{"compound": "HfV2Nb2N5", "space_group": "I4mm", "method": "GGA-PBEsol", "electronic DOS in a window of about ±0.2 eV centered on the Fermi energy [states/eV per atom]": 0.587}
{"compound": "C49 TiSi2", "space_group": "Cmcm", "system": "+3% shear strain between [100] and [010]", "method": "r²SCAN", "electronic DOS in a window of about ±0.2 eV centered on the Fermi energy [states/eV per atom]": 0.236}
{"compound": "BiSnNi2", "space_group": "P-6m2, #187", "system": "on the lattice of Cu2SnBi", "method": "GGA-PBE", "electronic DOS in a window of about ±0.2 eV centered on the Fermi energy [states/eV per atom]": 0.615}
{"compound": "NiPdSi2", "space_group": "Pmn21, #31", "system": "-3.6% biaxial strain in the (010) plane, other dimensions held", "method": "GGA-PBEsol", "electronic DOS in a window of about ±0.2 eV centered on the Fermi energy [states/eV per atom]": 0.283, "average in-plane stress (tensile positive) [GPa]": -16.94}
{"compound": "NbSi4C3Ge2", "space_group": "P3m1, #156", "method": "GGA-PBE", "electronic DOS in a window of about ±0.2 eV centered on the Fermi energy [states/eV per atom]": 0.382}
{"compound": "Al2PdLi", "space_group": "Fm-3m, #225", "method": "optB88-vdW", "electronic DOS in a window of about ±0.2 eV centered on the Fermi energy [states/eV per atom]": 0.222, "average electron speed at the Fermi level [10⁵ m/s]": 10.77}
{"compound": "Zr5C2N3", "space_group": "R-3m, #166", "system": "-1.2% biaxial strain in the (0001) plane", "method": "DFT-LDA", "electronic DOS in a window of about ±0.2 eV centered on the Fermi energy [states/eV per atom]": 0.252}
{"compound": "InBaCsP2", "space_group": "P-4m2, #115", "method": "DFT-LDA", "remark": "doubtful", "electronic DOS in a window of about ±0.2 eV centered on the Fermi energy [states/eV per atom]": 0.121}
{"compound": "Ti2SbAsTe5", "space_group": "P3m1, #156", "method": "optB88-vdW", "electronic DOS in a window of about ±0.2 eV centered on the Fermi energy [states/eV per atom]": 0.908}
{"compound": "Al2PtCo", "space_group": "P4/mmm, #123", "system": "on the lattice of CoNiAl2", "method": "GGA-PBEsol", "electronic DOS in a window of about ±0.2 eV centered on the Fermi energy [states/eV per atom]": 0.407, "average electron speed at the Fermi level [10⁵ m/s]": 5.447, "spin polarization ratio near the Fermi energy [%]": 3.19, "largest single-site spin moment (m_max) [μB]": 0.671}
{"compound": "Co2Ni2GeSi3", "space_group": "Pm", "system": "on the lattice of Pt2Ni2GeSi3", "method": "DFT-LDA", "electronic DOS in a window of about ±0.2 eV centered on the Fermi energy [states/eV per atom]": 0.427}
{"compound": "VTi2Hf2N5", "space_group": "I4/mmm, #139", "system": "at 16 GPa", "method": "r²SCAN", "electronic DOS in a window of about ±0.2 eV centered on the Fermi energy [states/eV per atom]": 0.433}